DFT results

With HSE06 on r²SCAN geometries, we obtain for an O atom (neighbours Ga at 1.87 Å (which has 3 O), In at 2.04 Å (5 O), In at 2.27 Å (5 O), Zn at 2.31 Å (4 O); 2.82 Å from the defect) at an O vacancy holding one H (charge 0; as H on metal; the missing O was bonded to 3 In and 1 Zn; nearest metals Zn at 1.8 Å, In at 2.2 Å, In at 2.4 Å, In at 2.6 Å and Zn at 3.0 Å) in amorphous InGaZnO4 (remark: not checked against measurements; a learned potential made the glass; it may ionize in a larger cell; this form is never the stable one in HSE06) a ¹⁷O Fermi contact term of -85.0 MHz, a smallest-magnitude principal value of the ¹⁷O hyperfine tensor of -71.0 MHz, a ¹⁷O HFC tensor principal value of intermediate magnitude of -72.0 MHz and a ¹⁷O hyperfine coupling A_zz (largest-magnitude principal value) of -112 MHz.